First-principles data

Task: estimate the r2SCAN meta-GGA result for ZnSnO2 (Pnnm).
Answer: ΔE_f -1.4 eV atom⁻¹

Q: What does r2SCAN meta-GGA give for FGa2H2NO8Sr6 (110) (C2)?
A: The surface energy σ is 0.8 J/m^2.

Q: What does HSE06 hybrid DFT give for AuBa7Cu8O48Si16 (P1)?
A: The volume is 14 Å³/atom.

Q: What does r2SCAN meta-GGA give for MgAu3 (I4/mmm)?
A: The ρ is 14.76 g/cm^3, the E_compound − E_competing phases is 7 meV/atom, the crystal binding energy relative to isolated atoms is 3.40 eV atom⁻¹ and the density of states at the Fermi level is 0.28 per eV per atom.

Task: estimate the HSE06 hybrid DFT result for Ag5As6LiMnO24Sr5 (P1).
Answer: theoretical band gap E_g 2.6 eV

Q: What does the study of a defect (r2SCAN, against HSE06's band edges) give for C on N's site in Cd2ZrSiN4 (Pc)?
A: The E_f(defect) at E_F = (E_V + E_C)/2 for the most favorable chemical potentials is 4.21 eV.

Task: estimate the HSE06 hybrid DFT result for Cs2HfO3 (Cmce).
Answer: net magnetic moment μ 0.0 μ_B/atom

Task: estimate the HSE06 hybrid DFT result for AuNb3O12Th2 (C2/c).
Answer: theoretical energy gap including spin-orbit interaction 3.08 eV